{"compound": "CdNi3O4", "system": "2D form", "method": "GGA-PBE", "remark": "doubtful: the cell and its end members may not have kept one structure", "mixing energy relative to isostructural NiO and CdO sheets [meV/atom]": 58.10}